Calculated properties

At the PBE0-D3(BJ)//ωB97X-D3(BJ) level, the gas-phase dissociation MoMe5 → MoMe4 + CH3 (remark: not checked against measurements) shows a bond dissociation energy D_0 of 1.19 eV.

According to hybrid DFT (HSE06), a F–Li defect pair (FO–LiZn) in IGZO (P2/m, #10) (Ga and Zn ordered in rows, charge +1, spin 1/2, on the O site with 3 In and 1 Zn at a mean 2.12 Å, about Cs symmetry, nucleus: In with 6 O at 2.14 to 2.24 Å, 4.58 Å from the atom with the most spin, mean of 2 alike) (remark: the sign means little, as η is near 1) has an e²Qq/h of ¹¹⁵In of 164 MHz and an asymmetry parameter of the electric-field-gradient (EFG) tensor of 0.94.

According to hybrid DFT (HSE06), a Si-site vacancy (VSi) in 3C-silicon carbide (F-43m, #216) (net spin moment: 0 μB for charge 0, 1 μB for charge -1, metastable defect configuration for charge -1) (remark: the spin is unsure; may be a broken-symmetry spin state; such values missed their lab check) has a spectral width of the emission at T = 0 K (h⁺ capture, initial q = -1) of 0.32 eV.

At the DFT-PBEsol level, perovskite SrTiO3 ((001) film clamped to the lattice of SrMoO3, space group Ima2) (remark: not checked against measurements) shows an elastic strain energy relative to the stress-free state of 16.2 meV per formula unit, a mean in-plane stress (positive for tension) of 3.1 GPa and a biaxial strain (positive = tensile) of 1.50 %.

According to transition-state theory on rev-vdW-DF2//r2SCAN+rVV10, (dimethylamino)trimethylsilane adsorbed on Co(0001), with a full layer of H in fcc hollows (0.84 nm² cell, gas at 10 Pa) (remark: not checked against measurements; another reaction may be faster) has a base-10 logarithm of the equilibrium fractional coverage of the intact adsorbate at 250 °C, without reactions of -7.7.

At the transition-state theory on optB88-vdW//r2SCAN+rVV10 level, the reaction MoCl5 → MoCl4* + Cl* at a full inhibitor layer of isopropanol (bound by iPrOH + OH* → C3H7O* + H2O; 3.6 per nm²), less one molecule per cell, on amorphous Al2O3 with 7.2 OH per nm² (1.11 nm² cell, gas at 10 Pa) (remark: not checked against measurements; a product has no bond to the surface, and might desorb; a surface atom is drawn up, over an unknown barrier; from a constrained structure, not a true saddle; one patch of a glass that a learned potential made; other bonds change too; the product can fall back, so it assumes a further step that takes 1 s; the slab has a lower form; with estimated vibrations) shows a log10 of the net rate per site in s⁻¹ at 250 °C, ignoring competing reactions of 2.5, a log10 of the net rate per site in s⁻¹ at 400 °C, ignoring competing reactions of -1.1 and a log10 of the net rate per site in s⁻¹ at 550 °C, ignoring competing reactions of -3.4.

According to r2SCAN+rVV10, Si in place of Zr at the 180° domain wall on (010) in polar orthorhombic (Pca21) ZrO2 (with the tetragonal pattern reversed and the polar layers in register, which is locally Pbca, charge 0, defect at (0, 0, 0) of the non-polar parent's cell, one defect per 54 Å² of wall, wall moving with oxygen crossing the cation plane) (remark: not checked against measurements) has a ΔE‡ of the domain-wall step through the defect, easier direction of 0.356 eV, a domain-wall step barrier through the defect, harder direction of 0.725 eV, an overall migration barrier of the domain wall past the defect in the easier direction of 1.085 eV, a highest overall energy barrier for domain-wall motion past the defect in the harder direction of 1.097 eV and a ΔE‡ for motion of the undefected domain wall, same area of wall of 0.656 eV.

At the rev-vdW-DF2 level, Cp adsorbed on Si-terminated hexagonal MoSi2(10-11) shows a shortest C–Si bond length between adsorbate and surface of 1.99 angstrom and a largest C-C bond length inside the adsorbate of 1.51 angstrom.

According to transition-state theory on rev-vdW-DF2//r2SCAN+rVV10, the reaction [C2H3O2]* + Ru(tmm)(CO)3 → [C2H3O2]Ru(tmm)(CO)2* + CO (Ru(tmm)(CO)3 = tricarbonyl(trimethylenemethane)ruthenium) at a full inhibitor layer of acetic acid (bound by AcOH + OH* → C2H3O2* + H2O; 6.7 per nm²), less one molecule per cell, on amorphous HfO2 with 6.7 OH per nm² (1.19 nm² cell, gas at 10 Pa) (remark: not checked against measurements; an unconfirmed saddle; one patch of a glass that a learned potential made; with estimated vibrations) has a log10 of the net rate per site in s⁻¹ at 150 °C, ignoring competing reactions of -16.9, a log10 of the net rate per site in s⁻¹ at 250 °C, ignoring competing reactions of -13.8 and a log10 of the net rate per site in s⁻¹ at 350 °C, ignoring competing reactions of -11.6.

According to r2SCAN+rVV10, the 2×1-reconstructed Si0.5Ge0.5(100) surface, one H per dimer atom, after 0.8 H per square nanometre are replaced by I (lateral cell area of 1.23 nm²) (remark: one random arrangement of the alloy) has a mean atoms-in-molecules (AIM) charge by Bader partitioning for added I with Ge coordination number 1 of -0.37 e and a d(I-Ge), mean for added I bonded to 1 Ge of 2.557 angstrom.

According to r2SCAN+rVV10//rev-vdW-DF2, the elementary step *BN → *B + *N on the Si-terminated (10-12) surface of NbSi2 (remark: the same calculation in rev-vdW-DF2 missed its lab check; the surface itself rearranges) has an activation energy from the adsorbed reactant of 1.03 eV.

At the PBEsol ΔSCF on r2SCAN+rVV10 geometries level, a C atom (in C4H12NSi; bonded to 2 H, N and C; one of 2 alike) of the adsorbed product of the step O-H* + SiH2(NEt2)2 → O-SiH2(NEt2)* + HNEt2 on amorphous SiO2 bearing 4.1 OH groups per square nanometer (0.69 nm⁻² coverage) (remark: its lab check passed, but had no case like this; one small patch, and a learned potential made the glass; the surface is metastable, as it has a lower form; the product may have lower forms) shows an E_B(C 1s) (adsorbate-free surface E_vac = 0, calibrated to one experimental line) of 291.11 eV.

According to RPBE//rev-vdW-DF2, the reaction CH3C(CH2)C(CH2)(CH3)O* → dmbd* + O* on Ru(10-11) (dmbd: 2,3-dimethylbutadiene) has an activation energy from the adsorbed reactant of 0.52 eV.

According to rev-vdW-DF2, NH-covered Cu(111) (simulation cell of 0.9 nm² in the surface plane) (remark: at best metastable in rev-vdW-DF2; lies above a mixture of thinner and denser layers in rev-vdW-DF2; may be far too high, as forms that rebuild the surface were set aside) has an adlayer formation energy per adsorbate at 12.2/nm², with gaseous NH3 and H2 as reference states of 1.70 eV.

At the transition-state theory on CCSD(T)//PBE0-D3(BJ) level, the gas-phase reaction HfCp(NMe2)3 + NH3 → Hf(NH2)(NMe2)3 + CpH (remark: not checked against measurements; the barrier from the reactants' complex may be much higher) shows a log10 of the reaction frequency per molecule (s⁻¹) in 100 Pa of co-reactant at 200 °C of -12.1, a log10 of the reaction frequency per molecule (s⁻¹) in 100 Pa of co-reactant at 300 °C of -9.6 and a log10 of the reaction frequency per molecule (s⁻¹) in 100 Pa of co-reactant at 400 °C of -7.8.

At the r2SCAN+rVV10 level, HfO2:(Y,Nb) in the polar Pca2₁ phase, on 6.25% and 6.25% of cation sites respectively (σ = 0, one Hf28Y2Nb2O64 SQS supercell, coherent polarization reversal with polar/spacer layer exchange) (remark: not checked against measurements) shows a relative energy of the reversed state (initial state = 0, dopants not redistributed) of -1.4 meV per formula unit and a P_sp (half the switching charge along c) of 53.8 μC cm⁻².

At the optB88-vdW//r2SCAN+rVV10 level, the reaction Ru(PhEt)(Et-chd) → Ru(PhEt)* + Et-chd (Ru(PhEt)(Et-chd) = (1-ethyl-1,4-cyclohexadiene)(ethylbenzene)ruthenium) on hydroxylated m-ZrO2(-111) with 4.5 × 10¹⁴ bridging OH/cm² (lateral cell area: 1.33 nm²) (remark: r2SCAN+rVV10 missed its lab check on barriers; a lower path may exist; a structure isn't fully relaxed) shows an E_TS − E_IS, with the adsorbed state as initial state (IS) of 2.15 eV and an apparent activation energy relative to the separated reactants of 0.96 eV.

At the PBEsol on r2SCAN geometries level, an interstitial In atom in amorphous hydrogenated silicon carbonitride, a-SiCN:H, containing 39 at.% H (ensemble mean over amorphous models, lowest-energy site in each) (remark: not checked against measurements; the glass is a bond-switching model) shows an ε(+1/0) − E_v of 2.23 eV.

At the ωB97X-D3(BJ) level, gaseous SiMe3(nPr)⁺ (doublet, cation of: trimethyl(propyl)silane) shows a Hirshfeld charge on Si of 0.50 e, a Hirshfeld charge q(CH3) of each methyl ligand of 0.03 e, a Hirshfeld charge on the propyl ligand of 0.41 e, a Hirshfeld spin population on the Si atom of 0.18, a Hirshfeld spin population on each methyl ligand of 0.04 and a Hirshfeld spin population on the propyl ligand of 0.70.

According to HSE06 ΔSCF on r2SCAN+rVV10 geometries, a surface O atom (bonded to 2 La, and to Hf of the adsorbate; 1.1 Å above the adsorbate-free surface's top heavy atom) beside the adsorbed product of the step Hf(NMe2)4 → Hf(NMe2)3* + NMe2* on clean hexagonal La2O3(0001) (0.83 nm⁻² coverage) (remark: its lab check passed, but had no case like this; the product may have lower forms; a little less sure, as it converged slowly) has an E_B(O 1s) (adsorbate-free surface E_vac = 0, calibrated to one experimental line) of 533.28 eV.

At the DFT (r2SCAN) level, antipolar orthorhombic (Pbca) HfO2 with Si on 12.5% of the cation sites, with the dopants filling adjacent cation planes in turn, normal to the polar phase's a axis (Hf28Si4O64 periodic cell, no epitaxial constraint, relaxed lattice) (remark: not checked against measurements) shows a relative energy with respect to the ferroelectric Pca2_1 phase of 50.2 meV per formula unit.

At the r2SCAN + a Boltzmann size-effect model level, Y2Rh3Ge (R-3m, #166) (monocrystalline with (0001) top facet, current flow in the plane of that facet and normal to [11-20], zero surface specularity) (remark: not checked against measurements; its bulk resistivity comes from a calculation that missed its lab check) shows a resistivity at 295 K for a film thickness of 5 nm of 64.2 μΩ cm, a resistivity at 295 K for a film thickness of 10 nm of 51.7 μΩ cm and a resistivity at 295 K for a film thickness of 20 nm of 45.3 μΩ cm.

According to rev-vdW-DF2, hexafluorobutadiene adsorbed on bare CoSi2(111), ending in a Si-Co-Si trilayer (coverage 0.91 per nm², reacted: split into C4F5 (on Co and Si) and F (on Si), 1 C-F bond opened) (remark: not checked against measurements; other products may be lower) has an adsorption energy of the reacted state relative to the gas-phase molecule (negative if exothermic) of -3.11 eV.

According to r2SCAN+rVV10, the band of the antisymmetric N-C stretch of CH3 bonded to N (mixed with the skeletal bend at Al bonded to four N; one mode per cell) at the reacting site after the step SiMe3(NMe2) → SiMe3* + NMe2* on bare AlN(10-10) (lateral cell size 0.9 nm²) (remark: the product may have lower forms) has a harmonic frequency of 1167 cm-1 and a vibrational wavenumber in the harmonic approximation with hydrogen exchanged for deuterium of 1164 cm-1.